Calculations on La2PdIrIn4 in Amm2 with BEEF-vdW yield a formation energy of -0.59 eV/atom.
Calculations on AlCu2Rh in P4/mmm, No. 123 with HSE06 (remark: doubtful: it includes the strain energy of another functional's geometry) yield a formation energy of -0.53 eV/atom.
With HSE06, we obtain for PbTe3 in P4/mmm, No. 123 (remark: doubtful: it includes the strain energy of another functional's geometry) a formation energy of -0.13 eV/atom.
With LDA, we obtain for Ba2TiSnO6 in Fm-3m a formation energy of -3.04 eV/atom.